Relaxed structures from a DFT study of adsorbed atomic Cl on the (110) surface of NiAl (Pm-3m); unreconstructed, with the step along [1-11], on the vicinal (5 4 -1) surface with terraces 10.5 Å wide, one Cl per 9.9 Å of step

They can include metastable forms, forms that only their symmetry keeps from distorting, and reference structures, such as a clean host or a free molecule. Many lattices were held, and may come from another functional.

A slab (46 Al, 1 Cl and 46 Ni atoms), relaxed in PBEsol with the first 44 atoms held:
93
Lattice="9.9174 0 0 0 10.712 0 0 0 23.7" pbc="T T F"
Al 0.826 6.886 5.491
Ni 3.306 6.886 5.491
Al 5.785 6.886 5.491
Ni 8.264 6.886 5.491
Ni 1.653 9.182 5.932
Al 4.132 9.182 5.932
Ni 6.612 9.182 5.932
Al 9.091 9.182 5.932
Ni 0 0.765 6.374
Al 2.479 0.765 6.374
Ni 4.959 0.765 6.374
Al 7.438 0.765 6.374
Al 0.826 3.061 6.816
Ni 3.306 3.061 6.816
Al 5.785 3.061 6.816
Ni 8.264 3.061 6.816
Ni 1.653 5.356 7.258
Al 4.132 5.356 7.258
Ni 6.612 5.356 7.258
Al 9.091 5.356 7.258
Ni 0 7.651 7.699
Al 2.479 7.651 7.699
Ni 4.959 7.651 7.699
Al 7.438 7.651 7.699
Al 0.826 9.947 8.141
Ni 3.306 9.947 8.141
Al 5.785 9.947 8.141
Ni 8.264 9.947 8.141
Ni 1.653 1.53 8.583
Al 4.132 1.53 8.583
Ni 6.612 1.53 8.583
Al 9.091 1.53 8.583
Ni 0 3.826 9.025
Al 2.479 3.826 9.025
Ni 4.959 3.826 9.025
Al 7.438 3.826 9.025
Al 0.826 6.121 9.466
Ni 3.306 6.121 9.466
Al 5.785 6.121 9.466
Ni 8.264 6.121 9.466
Ni 1.653 8.417 9.908
Al 4.132 8.417 9.908
Ni 6.612 8.417 9.908
Al 9.091 8.417 9.908
Ni 0.001 10.704 10.34
Al 2.478 10.701 10.344
Ni 4.959 10.708 10.335
Al 7.441 10.706 10.336
Ni 3.307 2.287 10.75
Al 0.833 2.285 10.777
Al 5.791 2.296 10.767
Ni 8.272 2.282 10.758
Ni 1.618 4.599 11.235
Ni 6.573 4.595 11.244
Al 9.07 4.603 11.247
Al 4.11 4.598 11.254
Al 2.469 6.884 11.699
Ni 4.944 6.854 11.694
Al 7.425 6.877 11.671
Ni 9.916 6.862 11.725
Al 0.816 9.179 12.096
Ni 3.281 9.182 12.14
Al 5.775 9.176 12.076
Ni 8.262 9.188 12.115
Ni 6.61 0.748 12.519
Al 4.149 0.778 12.519
Al 9.1 0.764 12.549
Ni 1.658 0.729 12.558
Al 7.464 3.038 12.923
Ni 0.031 3.081 12.936
Al 2.5 3.051 12.916
Ni 4.991 3.066 12.952
Ni 3.284 5.378 13.474
Ni 8.225 5.368 13.467
Al 0.827 5.395 13.579
Al 5.785 5.405 13.59
Ni 1.608 7.708 13.816
Ni 6.579 7.727 13.768
Al 9.002 7.626 13.894
Al 4.138 7.652 13.936
Ni 4.976 9.965 14.184
Ni 9.876 9.954 14.239
Al 7.422 9.94 14.409
Al 2.572 9.995 14.411
Ni 3.319 1.538 14.618
Ni 8.26 1.523 14.64
Al 0.822 1.512 14.802
Al 5.784 1.465 14.842
Ni 1.728 3.69 14.99
Ni 6.678 3.666 14.99
Al 4.154 3.768 15.158
Al 9.11 3.758 15.151
Cl 1.269 8.77 15.916

A slab (46 Al, 1 Cl and 46 Ni atoms), relaxed in PBEsol with the first 44 atoms held:
93
Lattice="9.9174 0 0 0 10.712 0 0 0 23.7" pbc="T T F"
Al 0.826 6.886 5.491
Ni 3.306 6.886 5.491
Al 5.785 6.886 5.491
Ni 8.264 6.886 5.491
Ni 1.653 9.182 5.932
Al 4.132 9.182 5.932
Ni 6.612 9.182 5.932
Al 9.091 9.182 5.932
Ni 0 0.765 6.374
Al 2.479 0.765 6.374
Ni 4.959 0.765 6.374
Al 7.438 0.765 6.374
Al 0.826 3.061 6.816
Ni 3.306 3.061 6.816
Al 5.785 3.061 6.816
Ni 8.264 3.061 6.816
Ni 1.653 5.356 7.258
Al 4.132 5.356 7.258
Ni 6.612 5.356 7.258
Al 9.091 5.356 7.258
Ni 0 7.651 7.699
Al 2.479 7.651 7.699
Ni 4.959 7.651 7.699
Al 7.438 7.651 7.699
Al 0.826 9.947 8.141
Ni 3.306 9.947 8.141
Al 5.785 9.947 8.141
Ni 8.264 9.947 8.141
Ni 1.653 1.53 8.583
Al 4.132 1.53 8.583
Ni 6.612 1.53 8.583
Al 9.091 1.53 8.583
Ni 0 3.826 9.025
Al 2.479 3.826 9.025
Ni 4.959 3.826 9.025
Al 7.438 3.826 9.025
Al 0.826 6.121 9.466
Ni 3.306 6.121 9.466
Al 5.785 6.121 9.466
Ni 8.264 6.121 9.466
Ni 1.653 8.417 9.908
Al 4.132 8.417 9.908
Ni 6.612 8.417 9.908
Al 9.091 8.417 9.908
Ni 0.004 0.003 10.334
Al 7.435 -0.001 10.345
Ni 4.962 10.701 10.342
Al 2.488 10.694 10.35
Ni 8.286 2.303 10.74
Al 0.836 2.299 10.762
Ni 3.315 2.277 10.754
Al 5.796 2.284 10.774
Ni 1.62 4.601 11.238
Al 4.112 4.596 11.246
Ni 6.575 4.594 11.242
Al 9.07 4.599 11.254
Ni 4.943 6.848 11.707
Al 2.464 6.875 11.673
Al 7.428 6.874 11.666
Ni 9.889 6.86 11.693
Al 0.797 9.186 12.084
Al 5.755 9.17 12.114
Ni 8.244 9.178 12.09
Ni 3.283 9.154 12.179
Al 4.129 0.749 12.543
Ni 1.636 0.772 12.517
Al 9.08 0.769 12.521
Ni 6.59 0.732 12.551
Al 7.464 3.034 12.92
Ni 0.039 3.067 12.939
Al 2.505 3.054 12.909
Ni 4.993 3.069 12.936
Ni 3.266 5.373 13.463
Ni 8.228 5.383 13.467
Al 0.817 5.408 13.587
Al 5.781 5.393 13.592
Ni 1.601 7.72 13.733
Ni 6.611 7.687 13.743
Al 4.099 7.607 13.974
Al 9.07 7.663 13.968
Ni 9.892 9.976 14.198
Ni 4.967 9.974 14.269
Al 2.415 9.94 14.41
Al 7.453 9.92 14.391
Ni 3.28 1.535 14.602
Ni 8.263 1.497 14.63
Al 0.812 1.464 14.849
Al 5.781 1.494 14.827
Ni 1.709 3.668 14.979
Ni 6.679 3.671 14.99
Al 9.101 3.746 15.138
Al 4.143 3.755 15.147
Cl 3.952 8.834 16.072

A slab (46 Al, 1 Cl and 46 Ni atoms), relaxed in PBEsol with the first 44 atoms held:
93
Lattice="9.9174 0 0 0 10.712 0 0 0 23.7" pbc="T T F"
Al 0.826 6.886 5.491
Ni 3.306 6.886 5.491
Al 5.785 6.886 5.491
Ni 8.264 6.886 5.491
Ni 1.653 9.182 5.932
Al 4.132 9.182 5.932
Ni 6.612 9.182 5.932
Al 9.091 9.182 5.932
Ni 0 0.765 6.374
Al 2.479 0.765 6.374
Ni 4.959 0.765 6.374
Al 7.438 0.765 6.374
Al 0.826 3.061 6.816
Ni 3.306 3.061 6.816
Al 5.785 3.061 6.816
Ni 8.264 3.061 6.816
Ni 1.653 5.356 7.258
Al 4.132 5.356 7.258
Ni 6.612 5.356 7.258
Al 9.091 5.356 7.258
Ni 0 7.651 7.699
Al 2.479 7.651 7.699
Ni 4.959 7.651 7.699
Al 7.438 7.651 7.699
Al 0.826 9.947 8.141
Ni 3.306 9.947 8.141
Al 5.785 9.947 8.141
Ni 8.264 9.947 8.141
Ni 1.653 1.53 8.583
Al 4.132 1.53 8.583
Ni 6.612 1.53 8.583
Al 9.091 1.53 8.583
Ni 0 3.826 9.025
Al 2.479 3.826 9.025
Ni 4.959 3.826 9.025
Al 7.438 3.826 9.025
Al 0.826 6.121 9.466
Ni 3.306 6.121 9.466
Al 5.785 6.121 9.466
Ni 8.264 6.121 9.466
Ni 1.653 8.417 9.908
Al 4.132 8.417 9.908
Ni 6.612 8.417 9.908
Al 9.091 8.417 9.908
Ni 0.008 0 10.338
Al 2.481 0 10.346
Ni 4.963 10.709 10.341
Al 7.441 10.705 10.334
Ni 8.273 2.288 10.75
Al 0.836 2.298 10.781
Ni 3.314 2.29 10.762
Al 5.792 2.294 10.768
Ni 1.622 4.598 11.24
Ni 6.582 4.601 11.232
Al 4.112 4.599 11.26
Al 9.079 4.593 11.26
Al 2.465 6.877 11.685
Ni 4.934 6.861 11.702
Al 7.425 6.883 11.682
Ni 9.896 6.857 11.706
Al 0.818 9.178 12.087
Ni 3.297 9.171 12.088
Al 5.773 9.177 12.096
Ni 8.257 9.177 12.106
Al 4.135 0.758 12.548
Ni 6.615 0.752 12.521
Al 9.088 0.758 12.518
Ni 1.652 0.764 12.561
Al 7.465 3.049 12.907
Al 2.507 3.054 12.936
Ni 0.055 3.063 12.986
Ni 4.987 3.052 12.95
Ni 3.259 5.394 13.49
Ni 8.232 5.393 13.464
Al 0.825 5.398 13.602
Al 5.799 5.422 13.557
Ni 1.625 7.716 13.771
Ni 6.591 7.728 13.777
Al 4.112 7.658 13.972
Al 9.07 7.653 13.977
Ni 4.96 9.943 14.21
Ni 9.906 9.944 14.192
Al 2.482 9.91 14.373
Al 7.437 9.926 14.416
Ni 8.248 1.514 14.611
Ni 3.342 1.518 14.655
Al 0.738 1.421 14.807
Al 5.792 1.456 14.835
Ni 6.66 3.67 14.972
Ni 1.745 3.68 15.051
Al 4.216 3.847 15.104
Al 9.057 3.775 15.127
Cl 2.038 2.084 16.664

A slab (46 Al, 1 Cl and 46 Ni atoms), relaxed in PBEsol with the first 44 atoms held:
93
Lattice="9.9174 0 0 0 10.712 0 0 0 23.7" pbc="T T F"
Al 0.826 6.886 5.491
Ni 3.306 6.886 5.491
Al 5.785 6.886 5.491
Ni 8.264 6.886 5.491
Ni 1.653 9.182 5.932
Al 4.132 9.182 5.932
Ni 6.612 9.182 5.932
Al 9.091 9.182 5.932
Ni 0 0.765 6.374
Al 2.479 0.765 6.374
Ni 4.959 0.765 6.374
Al 7.438 0.765 6.374
Al 0.826 3.061 6.816
Ni 3.306 3.061 6.816
Al 5.785 3.061 6.816
Ni 8.264 3.061 6.816
Ni 1.653 5.356 7.258
Al 4.132 5.356 7.258
Ni 6.612 5.356 7.258
Al 9.091 5.356 7.258
Ni 0 7.651 7.699
Al 2.479 7.651 7.699
Ni 4.959 7.651 7.699
Al 7.438 7.651 7.699
Al 0.826 9.947 8.141
Ni 3.306 9.947 8.141
Al 5.785 9.947 8.141
Ni 8.264 9.947 8.141
Ni 1.653 1.53 8.583
Al 4.132 1.53 8.583
Ni 6.612 1.53 8.583
Al 9.091 1.53 8.583
Ni 0 3.826 9.025
Al 2.479 3.826 9.025
Ni 4.959 3.826 9.025
Al 7.438 3.826 9.025
Al 0.826 6.121 9.466
Ni 3.306 6.121 9.466
Al 5.785 6.121 9.466
Ni 8.264 6.121 9.466
Ni 1.653 8.417 9.908
Al 4.132 8.417 9.908
Ni 6.612 8.417 9.908
Al 9.091 8.417 9.908
Ni 0.004 0.002 10.335
Al 7.443 0 10.339
Al 2.483 10.709 10.328
Ni 4.966 10.708 10.331
Al 0.83 2.305 10.787
Ni 3.303 2.297 10.769
Al 5.79 2.304 10.774
Ni 8.269 2.291 10.757
Ni 1.633 4.601 11.242
Al 4.122 4.597 11.244
Ni 6.584 4.604 11.257
Al 9.081 4.597 11.266
Al 2.47 6.889 11.676
Ni 4.953 6.869 11.69
Al 7.435 6.883 11.688
Ni 9.902 6.862 11.7
Al 0.813 9.181 12.092
Ni 3.293 9.184 12.099
Al 5.776 9.184 12.092
Ni 8.252 9.184 12.102
Ni 1.671 0.748 12.506
Al 4.152 0.765 12.5
Ni 6.613 0.77 12.524
Al 9.103 0.773 12.529
Al 7.477 3.05 12.927
Ni 0.066 3.095 13.008
Al 2.507 3.062 12.965
Ni 4.987 3.085 12.977
Ni 3.294 5.387 13.41
Ni 8.229 5.394 13.485
Al 0.837 5.412 13.588
Al 5.785 5.427 13.605
Ni 1.633 7.717 13.77
Ni 6.591 7.733 13.775
Al 4.111 7.658 13.967
Al 9.076 7.659 13.97
Ni 4.944 9.969 14.191
Ni 9.901 9.956 14.196
Al 2.468 9.912 14.409
Al 7.431 9.933 14.403
Ni 3.34 1.464 14.573
Ni 8.264 1.506 14.63
Al 0.821 1.436 14.792
Al 5.79 1.451 14.852
Ni 6.664 3.66 14.99
Ni 1.637 3.658 15.077
Al 4.172 3.767 15.172
Al 9.073 3.758 15.168
Cl 2.833 4.2 16.92

A slab (46 Al, 1 Cl and 46 Ni atoms), relaxed in PBEsol with the first 44 atoms held:
93
Lattice="9.9174 0 0 0 10.712 0 0 0 23.7" pbc="T T F"
Al 0.826 6.886 5.491
Ni 3.306 6.886 5.491
Al 5.785 6.886 5.491
Ni 8.264 6.886 5.491
Ni 1.653 9.182 5.932
Al 4.132 9.182 5.932
Ni 6.612 9.182 5.932
Al 9.091 9.182 5.932
Ni 0 0.765 6.374
Al 2.479 0.765 6.374
Ni 4.959 0.765 6.374
Al 7.438 0.765 6.374
Al 0.826 3.061 6.816
Ni 3.306 3.061 6.816
Al 5.785 3.061 6.816
Ni 8.264 3.061 6.816
Ni 1.653 5.356 7.258
Al 4.132 5.356 7.258
Ni 6.612 5.356 7.258
Al 9.091 5.356 7.258
Ni 0 7.651 7.699
Al 2.479 7.651 7.699
Ni 4.959 7.651 7.699
Al 7.438 7.651 7.699
Al 0.826 9.947 8.141
Ni 3.306 9.947 8.141
Al 5.785 9.947 8.141
Ni 8.264 9.947 8.141
Ni 1.653 1.53 8.583
Al 4.132 1.53 8.583
Ni 6.612 1.53 8.583
Al 9.091 1.53 8.583
Ni 0 3.826 9.025
Al 2.479 3.826 9.025
Ni 4.959 3.826 9.025
Al 7.438 3.826 9.025
Al 0.826 6.121 9.466
Ni 3.306 6.121 9.466
Al 5.785 6.121 9.466
Ni 8.264 6.121 9.466
Ni 1.653 8.417 9.908
Al 4.132 8.417 9.908
Ni 6.612 8.417 9.908
Al 9.091 8.417 9.908
Ni 0.009 0 10.334
Al 2.487 10.708 10.329
Ni 4.97 10.71 10.341
Al 7.446 10.707 10.334
Al 0.828 2.306 10.794
Ni 3.305 2.298 10.776
Al 5.791 2.299 10.76
Ni 8.278 2.291 10.764
Ni 1.624 4.596 11.237
Ni 6.588 4.608 11.244
Al 4.113 4.603 11.257
Al 9.079 4.597 11.255
Al 2.468 6.882 11.678
Ni 4.942 6.869 11.7
Al 7.429 6.881 11.69
Ni 9.897 6.864 11.692
Al 0.813 9.175 12.093
Ni 3.293 9.175 12.099
Al 5.773 9.18 12.098
Ni 8.251 9.175 12.106
Ni 1.664 0.74 12.5
Al 4.141 0.767 12.525
Ni 6.619 0.755 12.515
Al 9.105 0.763 12.522
Al 7.452 3.044 12.915
Ni 4.99 3.068 12.93
Ni 0.005 3.104 13.032
Al 2.487 3.057 12.967
Ni 3.278 5.405 13.459
Ni 8.232 5.369 13.471
Al 0.834 5.396 13.556
Al 5.778 5.419 13.587
Ni 1.629 7.712 13.772
Ni 6.59 7.731 13.781
Al 9.074 7.644 13.975
Al 4.111 7.664 13.975
Ni 4.942 9.971 14.201
Ni 9.903 9.954 14.196
Al 2.467 9.916 14.404
Al 7.433 9.935 14.408
Ni 3.317 1.476 14.621
Ni 8.272 1.517 14.609
Al 0.833 1.452 14.775
Al 5.785 1.452 14.839
Ni 6.626 3.66 14.965
Ni 1.726 3.678 15.084
Al 4.13 3.744 15.126
Al 9.008 3.782 15.229
Cl 0.462 4.306 16.908

A slab (46 Al, 1 Cl and 46 Ni atoms), relaxed in PBEsol with the first 44 atoms held:
93
Lattice="9.9174 0 0 0 10.712 0 0 0 23.7" pbc="T T F"
Al 0.826 6.886 5.491
Ni 3.306 6.886 5.491
Al 5.785 6.886 5.491
Ni 8.264 6.886 5.491
Ni 1.653 9.182 5.932
Al 4.132 9.182 5.932
Ni 6.612 9.182 5.932
Al 9.091 9.182 5.932
Ni 0 0.765 6.374
Al 2.479 0.765 6.374
Ni 4.959 0.765 6.374
Al 7.438 0.765 6.374
Al 0.826 3.061 6.816
Ni 3.306 3.061 6.816
Al 5.785 3.061 6.816
Ni 8.264 3.061 6.816
Ni 1.653 5.356 7.258
Al 4.132 5.356 7.258
Ni 6.612 5.356 7.258
Al 9.091 5.356 7.258
Ni 0 7.651 7.699
Al 2.479 7.651 7.699
Ni 4.959 7.651 7.699
Al 7.438 7.651 7.699
Al 0.826 9.947 8.141
Ni 3.306 9.947 8.141
Al 5.785 9.947 8.141
Ni 8.264 9.947 8.141
Ni 1.653 1.53 8.583
Al 4.132 1.53 8.583
Ni 6.612 1.53 8.583
Al 9.091 1.53 8.583
Ni 0 3.826 9.025
Al 2.479 3.826 9.025
Ni 4.959 3.826 9.025
Al 7.438 3.826 9.025
Al 0.826 6.121 9.466
Ni 3.306 6.121 9.466
Al 5.785 6.121 9.466
Ni 8.264 6.121 9.466
Ni 1.653 8.417 9.908
Al 4.132 8.417 9.908
Ni 6.612 8.417 9.908
Al 9.091 8.417 9.908
Ni 4.967 0.008 10.33
Ni 0.003 10.705 10.341
Al 2.482 10.705 10.342
Al 7.447 10.7 10.343
Ni 3.321 2.298 10.74
Al 0.836 2.29 10.766
Al 5.794 2.306 10.766
Ni 8.273 2.282 10.753
Ni 1.628 4.596 11.228
Ni 6.59 4.604 11.247
Al 9.082 4.597 11.246
Al 4.121 4.605 11.255
Al 2.462 6.883 11.7
Ni 4.941 6.87 11.709
Al 7.416 6.879 11.672
Ni 9.894 6.865 11.755
Al 0.808 9.171 12.095
Ni 3.279 9.17 12.115
Al 5.765 9.194 12.079
Ni 8.265 9.167 12.143
Ni 1.641 0.742 12.531
Al 4.139 0.779 12.519
Ni 6.602 0.771 12.507
Al 9.096 0.757 12.548
Al 2.513 3.043 12.915
Al 7.474 3.041 12.92
Ni 0.045 3.051 12.933
Ni 5.003 3.075 12.949
Al 0.84 5.375 13.544
Ni 3.289 5.381 13.469
Ni 8.228 5.363 13.45
Al 5.789 5.421 13.594
Ni 1.66 7.739 13.826
Ni 6.565 7.751 13.764
Al 8.976 7.597 13.949
Al 4.122 7.667 13.973
Ni 0.016 9.984 14.243
Ni 4.964 9.983 14.196
Al 2.547 9.999 14.35
Al 7.411 9.969 14.375
Ni 3.326 1.538 14.631
Ni 8.266 1.528 14.636
Al 0.833 1.489 14.834
Al 5.79 1.48 14.841
Ni 1.73 3.678 14.982
Ni 6.684 3.68 14.983
Al 9.121 3.766 15.139
Al 4.156 3.775 15.151
Cl 0.363 8.143 15.793

A slab (46 Al, 1 Cl and 46 Ni atoms), relaxed in PBEsol with the first 44 atoms held:
93
Lattice="9.9174 0 0 0 10.712 0 0 0 23.7" pbc="T T F"
Al 0.826 6.886 5.491
Ni 3.306 6.886 5.491
Al 5.785 6.886 5.491
Ni 8.264 6.886 5.491
Ni 1.653 9.182 5.932
Al 4.132 9.182 5.932
Ni 6.612 9.182 5.932
Al 9.091 9.182 5.932
Ni 0 0.765 6.374
Al 2.479 0.765 6.374
Ni 4.959 0.765 6.374
Al 7.438 0.765 6.374
Al 0.826 3.061 6.816
Ni 3.306 3.061 6.816
Al 5.785 3.061 6.816
Ni 8.264 3.061 6.816
Ni 1.653 5.356 7.258
Al 4.132 5.356 7.258
Ni 6.612 5.356 7.258
Al 9.091 5.356 7.258
Ni 0 7.651 7.699
Al 2.479 7.651 7.699
Ni 4.959 7.651 7.699
Al 7.438 7.651 7.699
Al 0.826 9.947 8.141
Ni 3.306 9.947 8.141
Al 5.785 9.947 8.141
Ni 8.264 9.947 8.141
Ni 1.653 1.53 8.583
Al 4.132 1.53 8.583
Ni 6.612 1.53 8.583
Al 9.091 1.53 8.583
Ni 0 3.826 9.025
Al 2.479 3.826 9.025
Ni 4.959 3.826 9.025
Al 7.438 3.826 9.025
Al 0.826 6.121 9.466
Ni 3.306 6.121 9.466
Al 5.785 6.121 9.466
Ni 8.264 6.121 9.466
Ni 1.653 8.417 9.908
Al 4.132 8.417 9.908
Ni 6.612 8.417 9.908
Al 9.091 8.417 9.908
Al 7.442 0 10.325
Ni 0.012 10.701 10.339
Al 2.487 10.691 10.346
Ni 4.961 10.709 10.337
Ni 3.306 2.283 10.744
Ni 8.267 2.298 10.748
Al 0.832 2.3 10.759
Al 5.791 2.302 10.76
Ni 1.628 4.6 11.24
Al 4.119 4.593 11.242
Ni 6.58 4.609 11.245
Al 9.079 4.61 11.259
Al 2.469 6.89 11.702
Ni 4.942 6.851 11.702
Al 7.434 6.885 11.684
Ni 9.916 6.863 11.74
Al 0.817 9.179 12.102
Al 5.774 9.183 12.081
Ni 8.243 9.197 12.091
Ni 3.298 9.168 12.176
Ni 1.638 0.768 12.509
Al 4.139 0.779 12.516
Ni 6.616 0.773 12.5
Al 9.086 0.787 12.505
Al 2.52 3.042 12.915
Ni 0.054 3.064 12.94
Ni 5.017 3.066 12.938
Al 7.48 3.056 12.922
Ni 3.297 5.358 13.427
Ni 8.235 5.397 13.481
Al 0.833 5.392 13.593
Al 5.79 5.412 13.605
Ni 1.582 7.724 13.82
Ni 6.577 7.738 13.77
Al 4.137 7.644 13.995
Al 9.037 7.683 13.953
Ni 4.957 9.988 14.164
Ni 9.866 10.019 14.168
Al 7.419 9.94 14.407
Al 2.471 9.982 14.416
Ni 3.323 1.515 14.622
Ni 8.275 1.51 14.62
Al 0.829 1.468 14.846
Al 5.791 1.47 14.831
Ni 1.729 3.657 14.982
Ni 6.689 3.663 14.988
Al 4.152 3.76 15.138
Al 9.118 3.752 15.143
Cl 2.617 8.042 15.919
